Simulation summary

We ran rev-vdW-DF2 on an ordered monolayer of the carboxylic acid C7HF5O2 (R-COOH → RCOO* + H*, R = pentafluorophenyl, H* on a surface anion) on pristine (110) surface of rutile SnO₂ (surface density 2.33 molecules per nm², 1 in each cell) (remark: sensitive to the slab's thickness) and found that its ⟨N_bonds⟩ (molecule–surface) is 2 per molecule and its average O–Sn bond length (molecule–surface) is 2.20 Å.
We ran HSE06 on r²SCAN geometries on an In atom (bonded to 6 O at 2.05 to 2.62 Å) in amorphous ternary oxide containing indium and gallium in a mole ratio of 3 to 1 (quenched sample no. 5, free of defects) (remark: such values missed their lab check, which had only other elements; a learned potential made the glass; the sign means little, as η is near 1) and found that its ¹¹⁵In NQCC (C_Q) is 299 MHz.
We ran LAK on r²SCAN geometries on an O atom (bonded to 4 In; 3.57 Å from the defect) at interstitial H (charge +1; as a hydroxyl; nearest metals In at 2.6 Å, In at 2.8 Å, In at 2.9 Å, In at 2.9 Å and In at 3.1 Å) in amorphous ternary oxide containing indium and zinc in a mole ratio of 5 to 1 (remark: such values missed their lab check; a learned potential made the glass; the sign means little, as η is near 1) and found that its oxygen-17 quadrupolar coupling C_Q is 2.05 MHz.
When an N dangling bond backed by three Ga, with the N replaced by O, near the Al₂SiO₅/GaN(0001) interface (interface 2 (Al₂SiO₅ on N-polar GaN(0001̄)), 1.3 Å into the GaN) is calculated with HSE06 (remark: one site in one model; not checked against measurements), the passivation energy with atoms taken from or released to O₂ and N₂ molecules, EF at mid-gap of GaN (negative exothermic) is -4.17 eV.
We ran r²SCAN-D4//ωB97X-D3(BJ) on the fragmentation of an isolated Nb(CF₃)Cl₄ molecule into NbCl₄⁻ and CF₃ upon electron attachment (remark: not checked against measurements) and found that its minimum energy thermochemically required for the reaction at 0 K is -0.90 eV.
When a free-standing (100) film of 7 cation layers cut from rock salt (Fm-3m) MgO (3×3 cell, bare, doped with 1 Zn for Mg per 79 Å² cell, dopants in the middle layers) is calculated with r²SCAN+rVV10 (remark: not checked against measurements; the k-mesh can miss a band edge), the ionization energy averaged over both surfaces is 5.33 eV, the electron affinity E_vac − EC (avg. of both sides) is 1.21 eV and the calculated E_gap (counting any surface states) is 4.11 eV.
We ran rev-vdW-DF2 on Cl–H bond cleavage in adsorbed HCl on Ni(111), leaving Cl* and H* (remark: this method missed its lab check; the path may rise further; only an estimate, as no saddle converged) and found that its activation energy from the adsorbed reactant is 0.06 eV and its transition-state energy relative to the gas-phase reactant is -0.17 eV.
When an In atom (bonded to 5 O; 2.51 Å from the defect) at interstitial H (charge +1; as a hydroxyl; nearest metals In at 2.5 Å, Ga at 2.5 Å, Ga at 2.7 Å, Ga at 3.1 Å and Ga at 3.1 Å) in amorphous In-Ga oxide (In:Ga = 1:1) is calculated with r2SCAN (remark: such values missed their lab check, which had only other elements; a learned potential made the glass; includes a lasting rearrangement of the glass), the ¹¹⁵In NQCC (C_Q) is 91 MHz and the electric field gradient asymmetry parameter is 0.32.
When the Se_C defect in diamond (carbon) (N↑ − N↓ equivalent to 0 μB at q = +2 and 1 μB at q = +1) is calculated with HISS, the generalised configuration coordinate offset ΔQ between the +2 and +1 charge states is 1.58 amu^½ Å and the maximum atomic displacement between charge states +2 and +1 is 0.16 Å.
When a single tungsten adatom on Cu(111) whose surface layer is a quarter Sn is calculated with RPBE (remark: not checked against measurements; the adatom is metastable, as it's lower once it enters or rearranges the surface; functionals disagree on its spin; the added element's arrangement is assumed), the lowest hopping diffusion barrier is 0.459 eV and the adatom–surface atom exchange barrier, Eex is 0.811 eV.
We ran DD-RSH-CAM on the Ta_Al defect in rhombohedral LAO (remark: spin-orbit coupling matters here, and is left out; less sure for a partly filled d or f shell; r2SCAN misplaces the host's 4f levels; a charge may not be stable; the host's gap may be too wide) and found that its charge-state transition level (0/−) referenced to the VBM is 6.34 eV and its charge-state transition level (0/−) under the CBM is 0.08 eV.
When SiH₃CH₃(ads) → SiH₂CH₃(ads) + H(ads) on Si-terminated Mo₃Si(110), PF₃-precovered at 3.7 nm⁻² (lateral cell area: 1.35 nm²) is calculated with harmonic transition-state theory on r²SCAN+rVV10//rev-vdW-DF2 (remark: the same calculation in rev-vdW-DF2 missed its lab check on clean surfaces' barriers; the saddle has no imaginary mode on a rigid slab; the layer rearranges into a higher form than its reference, and a lower one may exist), the log10 of the probability of reaction per impinging gas molecule at 300 °C, provided the layer does not block it is 0.0.
We ran G0W0@ωB97X-D3(BJ)//ωB97X-D3(BJ) on gaseous SbCl3(PMe3) (name: trichloro(trimethylphosphine)antimony) (remark: not checked against measurements) and found that its IE of occupied level 14, numbered from the top with degenerate levels merged is 23.6 eV, its IE of occupied level 15, numbered from the top with degenerate levels merged is 23.9 eV and its IE of occupied level 16, numbered from the top with degenerate levels merged is 25.7 eV.
We ran LAK on r²SCAN geometries on a Ga atom (neighbours O at 1.85, 1.88, 1.92 and 2.19 Å; H at 1.61 Å; nearest metal Ga at 2.86 Å; 1.61 Å from the defect) at an O vacancy holding two H (charge 0; as two H on metals; the missing O was bonded to 2 Ga and 1 Zn; nearest metals Ga at 1.8 Å, Ga at 1.9 Å, Zn at 2.4 Å, Zn at 2.6 Å and Ga at 3.4 Å) in amorphous ternary oxide containing gallium and zinc in a mole ratio of 1 to 1 (remark: such values missed their lab check; a learned potential made the glass; includes a lasting rearrangement of the glass) and found that its gallium-71 quadrupolar coupling C_Q is -17.3 MHz and its electric field gradient asymmetry parameter is 0.39.
We ran r²SCAN ΔSCF on r²SCAN+rVV10 geometries on a surface N atom (bonded to 2 H and Al, and to Zr of the adsorbate; donating an H bond to N; 0.1 Å above the adsorbate-free surface's top heavy atom) beside the adsorbed product of the step N-H* + ZrCp(NMe2)3 → N-Zr(C5H5)(NMe2)2* + HNMe2 on AlN(10-10), with one NH2 on each top Al and one H on each top N (coverage 1.08 per nm²) (remark: its lab check passed, but had no case like this; the product may have lower forms) and found that its N 1s BE (vs. E_vac of the adsorbate-free surface, one-point calibration to experiment) is 402.09 eV, its N 1s binding energy shift relative to the substrate peak is 1.22 eV, its initial-state contribution to the N 1s core-level shift relative to the substrate peak is 0.51 eV and its screening component of the substrate-referenced nitrogen 1s binding-energy shift is 0.71 eV.
When vacancy-mediated manganese diffusion in hafnium (Hf) (P6₃/mmc, hexagonal) (substitutional on the Hf site, paired with V_Hf) is calculated with PBEsol on r²SCAN geometries (remark: not checked against measurements), the in-plane migration barrier, (001) plane is 0.88 eV, the upper bound on the 3D migration barrier is 0.98 eV, the highest saddle-point energy for solute jumps, relative to the most stable solute–vacancy pair is 0.88 eV and the solute–vacancy binding energy (positive = attractive) is -0.03 eV.
When the reaction O-SiH2(NEt2)* + NH3 → O-SiH(NH2)(NEt2)* + H2 (co-reactant's ligand exchange; following O-H* + SiH2(NEt2)2 → O-SiH2(NEt2)* + HNEt2; the grafted Si is bonded to one O of the surface) on α-cristobalite SiO₂(101) with a single-silanol density of 4.9 nm⁻² (lateral cell size 1.63 nm²) is calculated with r²SCAN+rVV10, the transition-state ν_imag (lower bound) is 636 cm-1.
When an O vacancy near the interface of Al2O3/SiO2 on Si(001) (0.9 Å into the amorphous SiO2 from interface 4, the lower (001) face of Si against SiO2, at a site bonded to 2 Si, Fermi level at the VBM of Si, against O2 molecules) is calculated with HISS (remark: one site in one model; includes a wider rearrangement of the stack; not converged with the cell's size; not checked against measurements), the formation energy (q = +1) is 7.13 eV.
When the band of the Si-O stretch of OH bonded to Si (one mode per cell) at the reacting site after the step O-H* + SiMe3(NMe2) → O-SiMe3* + HNMe2 on β-Si₃N₄(0001) functionalized with OH at 6.0/nm² and NH at 6.0/nm² (A_cell = 1.5 nm²) is calculated with r²SCAN+rVV10 (remark: not checked against measurements; the product may have lower forms), the IR intensity per cell from the dynamic dipole normal to the surface is 41 km/mol.
When the reaction MoI4* → MoI3* + I* on Mo(110) precovered with 10.7 Si per nm² (1.12 nm² cell) is calculated with r²SCAN+rVV10//rev-vdW-DF2 (remark: the same calculation in rev-vdW-DF2 missed its lab check on clean surfaces' barriers; an adsorbed state may be short-lived), the activation energy from the adsorbed reactant is 0.02 eV.
We ran r2SCAN on an O atom (bonded to 2 In and 1 Ga; 2.68 Å from the defect) at interstitial H (charge -1; as a hydroxyl; nearest metals In at 2.4 Å, Ga at 2.5 Å, In at 2.5 Å, In at 2.6 Å and Zn at 2.7 Å) in amorphous mixed oxide of indium, gallium and zinc in the atomic proportions 4:1:1 (remark: such values missed their lab check; a learned potential made the glass; it may ionize in a larger cell; metals trap two of the electrons, and in HSE06 such forms are almost never as stable as charge +1; includes a lasting rearrangement of the glass) and found that its oxygen-17 quadrupolar coupling C_Q is 4.18 MHz and its electric field gradient asymmetry parameter is 0.26.
We ran HSE06 on interstitial titanium diffusion in cubic yttria (Ia3̄, cubic) (path: the lowest for long-range travel, charge +2) (remark: the supercell may bias an open shell's anisotropy; not checked against measurements) and found that its minimum eigenvalue of ΔPij = Pij(saddle) − ⟨Pij(ground state)⟩, averaged over orientations, P being the elastic dipole tensor (positive for expansion) is -5.9 eV, its ΔP2 (ΔP1 ≤ ΔP2 ≤ ΔP3), principal values of the saddle-point elastic dipole minus the orientation-averaged ground-state dipole, positive = expansive is 6.3 eV and its maximum eigenvalue of the elastic dipole difference P_saddle − ⟨Pgs⟩, with ⟨ ⟩ the average over orientations (positive = expansive) is 10.3 eV.
When Si on Hf's site next to Si on Hf's site in HfZrO4 (Pc) (polar orthorhombic phase, Hf and Zr in alternate (001) planes, charge -1, spin 1/2, about C1 symmetry, nucleus: Hf with 7 O at 2.01 to 2.27 Å, 3.42 Å from the atom with the most spin) is calculated with DD-PBE0 on HSE06 geometries (remark: this charge is never the stable one), the net spin within the atom's Voronoi cell is 0.065 electrons.
We ran LAK on r²SCAN geometries on an O atom (bonded to 1 In and 3 Ga; to 1 In and 2 Ga without the defect; 2.74 Å from the defect) at an O vacancy (charge +2; the missing O was bonded to 3 Ga; nearest metals Ga at 1.9 Å, Ga at 2.2 Å, Ga at 2.6 Å, In at 2.8 Å and Ga at 3.1 Å) in amorphous ternary oxide containing indium and gallium in a mole ratio of 1 to 2 (remark: such values missed their lab check; a learned potential made the glass; includes a lasting rearrangement of the glass) and found that its oxygen-17 quadrupolar coupling C_Q is 2.99 MHz.
When the reaction Al(N(CH3)2)3* → Al(N(CH3)2)2* + N(CH3)2* on Al-terminated RuAl(100) precovered with 5.0 Cl per nm² (1.61 nm² cell) is calculated with harmonic transition-state theory on r²SCAN+rVV10//rev-vdW-DF2 (remark: the same calculation in rev-vdW-DF2 missed its lab check on clean surfaces' barriers; the layer rearranges into a higher form than its reference, and a lower one may exist; may be too fast, as any rise to the separated fragments isn't counted), the 200 °C forward rate constant, log10(k/s⁻¹) is -4.5, the 300 °C forward rate constant, log10(k/s⁻¹) is -1.5 and the 400 °C forward rate constant, log10(k/s⁻¹) is 0.7.
When an O atom (in ClMoO2; bonded to Mo, and to Ta of the surface; one of 2 alike) of the adsorbed product of the step MoO2Cl2 → MoO2Cl* + Cl* on bare, distorted (100) surface of cubic TaN (surface coverage 0.65 nm⁻²) is calculated with r²SCAN ΔSCF on r²SCAN+rVV10 geometries (remark: not checked against measurements; the thin slab distorts; the surface is metastable, as it has a lower form; the program warned about the relaxation's electronic state; the slab is probably too thin, so it may be 0.4 eV off; the product may have lower forms), the ΔBE(O 1s) vs. O bonded to Mo in MoO₂Cl₂(g) (adsorbate-free surface work function Φ added) is -5.08 eV, the O 1s BE shift, initial-state part (adsorbate-free surface WF added, reference: O bonded to Mo in gas-phase MoO₂Cl₂) is -2.42 eV and the electronic relaxation part of the work-function-corrected oxygen 1s XPS shift vs. O attached to Mo in MoO₂Cl₂ vapour (Φ of the adsorbate-free surface added) is -2.66 eV.
We ran rev-vdW-DF2 on MoO₂Cl₂* → MoO₂Cl* + Cl* on Si-terminated tetragonal MoSi₂(112) with 4.8 Cl/nm² preadsorbed (lateral cell area: 1.24 nm²) (remark: this method missed its lab check on clean surfaces' barriers; the surface itself rearranges; the layer rearranges into a higher form than its reference, and a lower one may exist; no saddle, as the path falls straight to the products; the top lies below the separated reactants or products) and found that its maximum energy along the proposed reaction path, relative to the adsorbed reactant is -0.06 eV and its apparent activation energy along the proposed path, relative to the reactant in the gas phase is -2.19 eV.
When one impact of a neutral 25 eV Ar atom on fluorinated monoclinic HfO₂ ((1̄11) face) with 18.3 F per nm², after substitution of 2 F for O at 2.3 per nm² (incident along the surface normal, on a trajectory passing 1.32 Å from the F atom 1.0 Å above the top and 0.56 Å from the Hf atom 0.5 Å below the top, substrate at 0 K) is calculated with PBEsol on r²SCAN geometries (remark: not checked against measurements; one trajectory, not a mean; too near zero to tell its sign), the net energy change of the relaxed slab plus any departed species at rest, relative to the pristine slab and the free projectile is 0.12 eV.
We ran transition-state theory with Eckart tunneling on PBE0-D3(BJ)//ωB97X-D3(BJ) on the gas-phase protolysis HfCl4 + CH3CH2OH → Hf(CH3CH2O)Cl3 + HCl (remark: the same calculation in ωB97M-V missed its lab check on rates) and found that its log10 k at 100 °C (high-pressure limit, k in cm³ molecule⁻¹ s⁻¹) is -13.5, its log10 k at 200 °C (high-pressure limit, k in cm³ molecule⁻¹ s⁻¹) is -13.6, its log10 k at 300 °C (high-pressure limit, k in cm³ molecule⁻¹ s⁻¹) is -13.7 and its log10 k at 400 °C (high-pressure limit, k in cm³ molecule⁻¹ s⁻¹) is -13.7.
When an O atom (bonded to 1 In and 2 Ga; 3.98 Å from the defect) at interstitial H (charge -1; as H on metal; nearest metals In at 1.8 Å, In at 3.0 Å, Ga at 3.1 Å, Ga at 3.2 Å and Ga at 3.2 Å) in amorphous mixed oxide of indium, gallium and zinc in the atomic proportions 1:4:1 is calculated with r2SCAN (remark: such values missed their lab check; a learned potential made the glass; usually not the lowest form at this charge; includes a lasting rearrangement of the glass), the oxygen-17 quadrupolar coupling C_Q is 6.68 MHz and the electric field gradient asymmetry parameter is 0.13.
We ran PBE0-D3(BJ) on r²SCAN+rVV10 geometries on the reaction Al-O + HCl → Al-Cl + H-O of one molecule with one Al-O bond in vitreous Al₂SiO₅ (one scissile bond of 1.92 Å selected for a low-lying transition state, with 5 O around the target Al and 3 Al around the leaving O, whose other bonds are at 124° and 127° to it) (remark: the same calculation in r2SCAN+rVV10 missed its lab check on reaction energies; a learned potential made the glass; the search is unsure in glasses with a metal) and found that its ΔE_rxn (vs. free molecule + empty glass, negative = favourable) is -1.05 eV.
We ran HISS on an O vacancy near the o-Hf₀.₅Zr₀.₅O₂(100)/a-Al₂O₃ interface (in orthorhombic Hf₀.₅Zr₀.₅O₂, 5.8 Å from interface 2, at a mixed 2Hf/1Zr coordinated site) (remark: one site in one model; shallow levels aren't counted) and found that its lowest-energy charge state with the Fermi level at the valence-band maximum of orthorhombic Hf₀.₅Zr₀.₅O₂ is 2 e and its most stable charge state for EF at the conduction band minimum of orthorhombic Hf₀.₅Zr₀.₅O₂ is 0.00 e.